rhombohedral Ag2Cu3Al2 in No. 160, C_{i}^{0} center, periodic cell with 28 atoms
functional: optB88-vdW
density of states within about 0.4 eV of the Fermi level: 0.302 states/eV per atom

tetragonal SrScSb in No. 139, Hf_{Sc} center, site fraction 1/10
functional: HSE06
density of states within about 0.4 eV of the Fermi level: 0.762 states/eV per atom